r2SCAN predicts that GaPdZr2 [Amm2] has a zz component of the Pd electric-field-gradient tensor in its principal axis system of 11.3 ×10²¹ V/m², a η_Q(Pd) of 0.08, a modulus of the palladium nuclear quadrupole coupling e²Qq/h of 180 MHz, a highest NQR transition frequency for Pd of 53.9 MHz, a zz component of the Ga electric-field-gradient tensor in its principal axis system of 6.64 ×10²¹ V/m² and a η_Q(Ga) of 0.10.